Computed values

monoclinic Mg2V4O9 (space group #15) was studied in DFT (r2SCAN), where its shear modulus equals 96 GPa and its Young's modulus equals 248 GPa.
Within DFT (r2SCAN), rhombohedral LiRhAl2 (space group #166) is found to have a shear modulus of 75 GPa and a Young's modulus of 186 GPa.
orthorhombic NaNi34Zn23GaGe5 (space group #65) was studied in DFT (r2SCAN), where its shear modulus equals 50 GPa and its Young's modulus equals 135 GPa.
hexagonal Zr5ZnSn3 (space group #193) was studied in DFT (r2SCAN), where its shear modulus equals 75 GPa and its Young's modulus equals 184 GPa.
hexagonal Au2Al3O6 (space group #189) was studied in DFT (r2SCAN), where its shear modulus equals 41 GPa and its Young's modulus equals 111 GPa.
Within DFT (r2SCAN), CsIr2Al9 (space group I41/amd) is found to have a shear modulus of 61 GPa and a Young's modulus of 149 GPa.
Experimentally, TiAl (γ, P4/mmm) has a shear modulus of 70.1 GPa and a Young's modulus of 170 GPa (298 K, approximate). γ-TiAl (space group P4/mmm) was studied in DFT (r2SCAN), where its shear modulus equals 76 GPa and its Young's modulus equals 187 GPa.
Within r2SCAN+rVV10, monoclinic CsMgSiTe3 (space group #12) is found to have a shear modulus of 14 GPa and a Young's modulus of 35 GPa.
Within DFT (r2SCAN), tetragonal Ca2NF (space group #141) is found to have a shear modulus of 54 GPa and a Young's modulus of 130 GPa.
orthorhombic MoGa2 (space group #63) was studied in r2SCAN+rVV10, where its shear modulus equals 110 GPa and its Young's modulus equals 271 GPa.
Within DFT-PBEsol, orthorhombic Hf3GeSi5 (space group #63) is found to have a shear modulus of 97 GPa and a Young's modulus of 236 GPa.
chalcopyrite CdSiP2 was studied in DFT (r2SCAN), where its shear modulus equals 43 GPa and its Young's modulus equals 109 GPa.